crystal & functional & Mo-C bond length in the transition state (breaking bond) [angstrom] & ν‡ (magnitude of the imaginary frequency, fixed slab) [1/cm] & net Bader charge of the adsorbate at the transition state [e] & zero-point energy correction to the forward activation energy [eV] \\
\hline
reaction MoCp(CO)3* → MoCp(CO)2* + CO* on Mo(110) & rev-vdW-DF2 & 2.69 & 84 & -2.61 & -0.03 \\